Simulation summary

Na5LiF6 in C2/m, -1% uniaxial strain along [100] by PET-MAD-S 1.6 (machine-learned potential) => strain-induced change in total energy 0.292 meV/atom, σ_uniaxial (tensile > 0) -0.812 GPa
PdIn4 in Ccce by PBE => cell volume per atom 24.7 Å³/atom
NbTaZr2Si4 in Pmmm, orthorhombic, using the NbTaV2Si4 cell parameters by PBE => density of states N(E) averaged over approximately EF ± 0.2 eV 0.455 states/eV per atom
HfMoWTiO8 in Pmmm, orthorhombic, (100) plane strained biaxially by +1% by PBE => cell volume per atom 11.8 Å³/atom
Ge8SSe7 in Pm, monoclinic, (001) plane strained biaxially by -1.2% by rev-vdW-DF2 => distance from sulfur to the furthest atom in its first coordination sphere 2.478 Å, strain perpendicular to the (001) plane 0.396 %
NaHHf2O5 in Cm, monoclinic by PBE => theoretical density 6.530 g/cm3, average nearest-neighbor distance 1.822 Å, length of lattice vector a 18.04 Å, length of lattice vector b 3.833 Å, c-axis length 3.410 Å, conventional unit cell angle β 96.26 °
ZrSnS4, two-dimensional structure, uniaxial strain of +1.5% in the sheet plane, transverse to the shortest primitive vector by PBEsol => VBM depth below vacuum 6.49 eV
VS2, two-dimensional structure by revPBE (remark: without LO-TO splitting) => highest Γ-point phonon frequency 417 cm⁻¹
MoSSe, sheet, +2% uniaxial strain in its plane, at right angles to a shortest lattice vector, other dimensions held by PBEsol => average nearest-neighbor distance 2.437 Å, thickness between the outermost atoms 3.202 Å, smallest first-neighbour distance of sulfur 2.400 Å, distance from sulfur to the furthest atom in its first coordination sphere 2.413 Å
KMgBiH6 in P3m1 by r2SCAN => cell volume per atom 16.1 Å³/atom
Pt3Ag in Pm-3m, cubic, using the Pt3Sn cell parameters by LAK => density of states N(E) averaged over approximately EF ± 0.2 eV 0.959 states/eV per atom, average Fermi velocity 3.987 10⁵ m/s
WC-type NbN in P-6m2, +2% biaxial strain in the (0001) plane by PBEsol => density of states N(E) averaged over approximately EF ± 0.2 eV 0.135 states/eV per atom, strain-induced change in total energy 19.39 meV/atom, average in-plane stress (tensile positive) 14.28 GPa